Calculated properties

Crystal  Space group  Theory  Result
TlAsS2  Cc  r²SCAN with spin-orbit coupling  VBM spin splitting (r2SCAN) 3 meV; Rashba spin-orbit coupling strength at the top of the valence band in r2SCAN 0.18 eV Å; fraction of the valence-band-edge spin texture along a single axis (r2SCAN) 59 %; r2SCAN overall share of valence-band-edge spins along a single axis 52 %; r2SCAN spin splitting at the conduction band minimum 23 meV
Li3LaSbAs  P2/m  r²SCAN with spin-orbit coupling  VBM spin splitting (r2SCAN) 0.000 meV; Rashba spin-orbit coupling strength at the top of the valence band in r2SCAN 0.00 eV Å; r2SCAN spin splitting at the conduction band minimum 0.000 meV; r²SCAN conduction-band-edge Rashba constant 0.00 eV Å; ΔE_valley (VBM, r2SCAN) 0.000 meV
PbIn2Te4  I-4  r²SCAN with spin-orbit coupling  VBM spin splitting (r2SCAN) 64 meV; r2SCAN spin splitting at the conduction band minimum 157 meV; r²SCAN conduction-band-edge Rashba constant 1.23 eV Å; uniaxial spin fraction at the CB edge (r2SCAN) 50 %; r2SCAN overall share of conduction-band-edge spins along a single axis 50 %
Zr3Rh2IrBi3  P3m1  r²SCAN with spin-orbit coupling  VBM spin splitting (r2SCAN) 0.000 meV; Rashba spin-orbit coupling strength at the top of the valence band in r2SCAN 0.01 eV Å; r2SCAN spin splitting at the conduction band minimum 1 meV; r²SCAN conduction-band-edge Rashba constant 0.11 eV Å; uniaxial spin fraction at the CB edge (r2SCAN) 50 %